NbK₃O₂SeS (Cm) / r2SCAN (remark: doubtful: the cell and its end members may not have kept one structure) / mixing energy relative to K₃NbO₂S₂ and K₃NbO₂Se₂ in the Fmm2 structure: -0.121 meV/atom